First-principles data

With r²SCAN+rVV10, we obtain for rhombohedral Bi(01-12) grown on rhombohedral Ba3V2O8(0001) a minimum atom–atom distance between film and substrate of 3.58 Å and an interface dipole (ID) of 0.907 eV.
Calculations on Fm-3m Au(110) on P-3m1 CaZn2As2(0001) with r²SCAN+rVV10 yield a minimum atom–atom distance between film and substrate of 2.51 Å and an interface dipole (ID) of 0.972 eV.